Calculated properties

crystal; symmetry; system; method; lowest optical phonon at the zone centre (negative if imaginary) [cm⁻¹]
HfZrSiSe6; P3m1; -; PET-OMat-S (machine-learned potential); -108.4
hexagonal La2O2S; -; +1.5% biaxial strain in the (0001) plane; MACE-MPA-0 (machine-learned potential); 84.23